DFT results

We ran r2SCAN on B2 Si1 V5 (space group I4/mcm) (r2SCAN-relaxed structure) and found that its ρ₀λ product along a (constant mean free path approximation) is 17.8 ×10⁻¹⁶ Ω m², its ρλ along the c axis at constant λ is 15.2 ×10⁻¹⁶ Ω m² and its ρλ (constant λ, from direction-averaged σ) is 16.8 ×10⁻¹⁶ Ω m².
We ran r2SCAN with spin–orbit coupling on Au1 Ni3 Si6 (space group R-3m) (r2SCAN-relaxed structure) and found that its ρ₀λ product along a (constant mean free path approximation) is 13.2 ×10⁻¹⁶ Ω m², its ρλ along the c axis at constant λ is 64.9 ×10⁻¹⁶ Ω m² and its ρλ (constant λ, from direction-averaged σ) is 18.0 ×10⁻¹⁶ Ω m².
We ran r2SCAN with spin–orbit coupling on Hf5CuSb3 (space group P63/mcm) (r2SCAN structure) and found that its ρ₀λ product along a (constant mean free path approximation) is 39.8 ×10⁻¹⁶ Ω m², its ρλ along the c axis at constant λ is 13.6 ×10⁻¹⁶ Ω m² and its ρλ (constant λ, from direction-averaged σ) is 24.3 ×10⁻¹⁶ Ω m².
When A15 Nb$_3$Pt (space group Pm-3n) (r2SCAN-relaxed structure) is calculated with r2SCAN (remark: the lattice has imaginary phonons at 295 K in one or more functionals), the ρλ at constant λ is 13.8 ×10⁻¹⁶ Ω m².
We ran PBEsol on niobium monosulfide (space group P-6m2) (r2SCAN-relaxed structure) and found that its ρ₀λ product along a (constant mean free path approximation) is 9.53 ×10⁻¹⁶ Ω m², its ρλ along the c axis at constant λ is 6.18 ×10⁻¹⁶ Ω m² and its ρλ (constant λ, from direction-averaged σ) is 8.07 ×10⁻¹⁶ Ω m².
We ran HSE06 on Hf3 Si2 (space group P4/mbm) (r2SCAN-relaxed structure) and found that its ρ₀λ product along a (constant mean free path approximation) is 19.1 ×10⁻¹⁶ Ω m², its ρλ along the c axis at constant λ is 12.1 ×10⁻¹⁶ Ω m² and its ρλ (constant λ, from direction-averaged σ) is 16.0 ×10⁻¹⁶ Ω m².
We ran r2SCAN on petříčekite (copper diselenide) (r²SCAN geometry, c < a < b setting) and found that its ρ₀λ product along a (constant mean free path approximation) is 11.2 ×10⁻¹⁶ Ω m², its ρ₀λ product along b (constant mean free path approximation) is 15.9 ×10⁻¹⁶ Ω m², its ρλ along the c axis at constant λ is 14.4 ×10⁻¹⁶ Ω m² and its ρλ (constant λ, from direction-averaged σ) is 13.6 ×10⁻¹⁶ Ω m².
We ran r2SCAN on Ag1 Ca2 Pd2 (space group Immm) (r2SCAN-optimized geometry with lattice parameters a < b < c) and found that its ρ₀λ product along a (constant mean free path approximation) is 15.7 ×10⁻¹⁶ Ω m², its ρ₀λ product along b (constant mean free path approximation) is 15.5 ×10⁻¹⁶ Ω m², its ρλ along the c axis at constant λ is 22.3 ×10⁻¹⁶ Ω m² and its ρλ (constant λ, from direction-averaged σ) is 17.3 ×10⁻¹⁶ Ω m².